clean α-Al2O3(0001) surface, reaction Al* + TiF4(g) → [1 Ti in Al's place, with 1 F adsorbed]* + AlF3(g) at a top Al atom (originally bonded to 3 O), surface unit cell of 1.37 nm² / rev-vdW-DF2//r2SCAN+rVV10 (remark: not checked against measurements) / ΔE_rxn of the conversion -0.59 eV
unmodified anatase TiO2(101), reaction Ti* + TaCl5(g) → [1 Ta in Ti's place, with 1 Cl adsorbed]* + TiCl4(g) at a top Ti atom (originally bonded to 5 O), surface unit cell of 1.55 nm² / r2SCAN+rVV10 (remark: not checked against measurements) / ΔE_rxn of the conversion -1.15 eV
clean MgO(100) slab, reaction Mg* + TiF4(g) → [1 Ti in Mg's place, with 2 F adsorbed]* + MgF2(g) at a top Mg atom (originally bonded to 5 O), surface unit cell of 1.41 nm² / r2SCAN+rVV10 (remark: not checked against measurements) / ΔE_rxn of the conversion 1.01 eV
clean In2O3(111), bixbyite (D5_3) structure, reaction In* + NbF5(g) → [1 Nb in In's place, with 2 F adsorbed]* + InF3(g) at a top In atom (originally bonded to 5 O), surface unit cell of 1.78 nm² / HSE06-D3(BJ)//r2SCAN+rVV10 (remark: not checked against measurements) / ΔE_rxn of the conversion 0.27 eV
bare β-Ga2O3(010), reaction Ga* + TaF5(g) → [1 Ta in Ga's place, with 2 F adsorbed]* + GaF3(g) at a top Ga atom (originally bonded to 3 O), 1.37 nm² cell / rev-vdW-DF2//r2SCAN+rVV10 (remark: not checked against measurements; the surface is metastable, as it has a lower form) / ΔE_rxn of the conversion -1.43 eV
bare NiO(100), reaction Ni* + NbCl5(g) → [1 Nb in Ni's place, with 3 Cl adsorbed]* + NiCl2(g) at a top Ni atom (originally bonded to 5 O), 1.38 nm² cell / RPBE//r2SCAN+rVV10 (remark: not checked against measurements) / ΔE_rxn of the conversion -1.56 eV
clean Y2O3(111), bixbyite (D5_3) structure, reaction Y* + NbCl5(g) → [1 Nb in Y's place, with 2 Cl adsorbed]* + YCl3(g) at a top Y atom (originally bonded to 5 O), surface unit cell of 1.94 nm² / RPBE//r2SCAN+rVV10 (remark: not checked against measurements) / ΔE_rxn of the conversion -4.20 eV
bare monoclinic HfO2(-111), reaction Hf* + NbCl5(g) → [1 Nb in Hf's place, with 1 Cl adsorbed]* + HfCl4(g) at a top Hf atom (originally bonded to 6 O), 1.31 nm² cell / RPBE//r2SCAN+rVV10 (remark: not checked against measurements) / ΔE_rxn of the conversion -0.71 eV
clean Cu2O(111) slab, reaction Cu* + WF6(g) → [1 W in Cu's place, with 5 F adsorbed]* + CuF(g) at a top Cu atom (originally bonded to 1 O), surface unit cell of 1.24 nm² / HSE06-D3(BJ)//r2SCAN+rVV10 (remark: not checked against measurements; another spin state is close in energy; its electronic state is in doubt; the new atom lies far from the old one's site) / ΔE_rxn of the conversion 1.99 eV
m-ZrO2(-111), clean surface, reaction Zr* + SnCl4(g) → [1 Sn in Zr's place]* + ZrCl4(g) at a top Zr atom (originally bonded to 6 O), surface unit cell of 1.33 nm² / r2SCAN+rVV10 (remark: not checked against measurements) / ΔE_rxn of the conversion 1.74 eV
clean CoO(100) slab, reaction Co* + SiCl4(g) → [1 Si in Co's place, with 2 Cl adsorbed]* + CoCl2(g) at a top Co atom (originally bonded to 5 O), surface unit cell of 1.42 nm² / HSE06-D3(BJ)//r2SCAN+rVV10 (remark: not checked against measurements) / ΔE_rxn of the conversion -1.47 eV
clean rutile SnO2(110) surface, reaction Sn* + HfCl4(g) → [1 Hf in Sn's place]* + SnCl4(g) at a top Sn atom (originally bonded to 5 O), surface unit cell of 1.29 nm² / rev-vdW-DF2//r2SCAN+rVV10 (remark: not checked against measurements; sensitive to the slab's thickness) / ΔE_rxn of the conversion -0.97 eV
amorphous SiO2 at a free-OH density of 1.4 nm⁻², reaction Si* + HfCl4(g) → [1 Hf in Si's place]* + SiCl4(g) at a top Si atom (originally bonded to 4 O), surface unit cell of 1.45 nm² / rev-vdW-DF2//r2SCAN+rVV10 (remark: not checked against measurements; one patch of a glass that a learned potential made; the site is in a strained three-membered ring; the surface is metastable, as it has a lower form) / ΔE_rxn of the conversion 0.75 eV
clean MnO(100) slab, reaction Mn* + Zn(CH3)2(g) → [1 Zn in Mn's place]* + Mn(CH3)2(g) at a top Mn atom (originally bonded to 5 O), surface unit cell of 1.35 nm² / r2SCAN+rVV10 (remark: not checked against measurements) / ΔE_rxn of the conversion 2.16 eV
pristine hexagonal La2O3(0001), reaction La* + MoF6(g) → [1 Mo in La's place, with 3 F adsorbed]* + LaF3(g) at a top La atom (originally bonded to 6 O), surface unit cell of 1.20 nm² / ωB97M-V//r2SCAN+rVV10 (remark: not checked against measurements) / ΔE_rxn of the conversion -4.73 eV
clean CuO(111) slab, reaction Cu* + NbF5(g) → [1 Nb in Cu's place, with 3 F adsorbed]* + CuF2(g) at a top Cu atom (originally bonded to 3 O), surface unit cell of 1.39 nm² / r2SCAN+rVV10 (remark: not checked against measurements; r2SCAN+rVV10 distorts this crystal's cell) / ΔE_rxn of the conversion 0.93 eV